SCAN run on SnGe11 in Pm finished: N(E) within ~0.4 eV of EF = 0.052 states/eV per atom
HSE run on NiHfY in P4/nmm, Vac_Y⁰ center, supercell of 24 atoms finished: N(E) within ~0.4 eV of EF = 0.736 states/eV per atom
HSE run on CaZrCu2 in P4/mmm, neutral Cu-on-Zr antisite, 32-atom cell finished: N(E) within ~0.4 eV of EF = 0.632 states/eV per atom
OFR2 run on Rh5In7 in I4mm finished: N(E) within ~0.4 eV of EF = 0.597 states/eV per atom
r2SCAN+SOC run on Ti3SnC in Cmcm finished: N(E) within ~0.4 eV of EF = 0.638 states/eV per atom
HSE run on Pb2Pt5Hf in I4/mmm finished: N(E) within ~0.4 eV of EF = 0.391 states/eV per atom, Hill shear modulus = 33.99 GPa, Hill-averaged Young's modulus = 95.41 GPa, Γ-point frequency of the computational cell's topmost phonon branch = 192.5 cm⁻¹, isotropic Poisson ratio (VRH) = 0.404, longitudinal acoustic velocity (polycrystalline average) = 3.424 km/s
r2SCAN+SOC run on δ-MoN in P63mc finished: N(E) within ~0.4 eV of EF = 0.362 states/eV per atom
LDA run on Ca2Ag in Pnma finished: N(E) within ~0.4 eV of EF = 0.820 states/eV per atom
LDA run on Sn3Ti5O in P63/mcm, O_i⁰ center, supercell of 36 atoms finished: N(E) within ~0.4 eV of EF = 0.690 states/eV per atom
HSE run on Al2Pd4YLa in P-6m2, Cd_Al center, 1 out of 8 finished: N(E) within ~0.4 eV of EF = 0.417 states/eV per atom
r²SCAN run on Cu3AsSe4 in Pmn21 finished: N(E) within ~0.4 eV of EF = 0.299 states/eV per atom
HSE run on Nb3W5 in Im-3m, neutral W-on-Nb antisite, 32-atom cell finished: N(E) within ~0.4 eV of EF = 0.398 states/eV per atom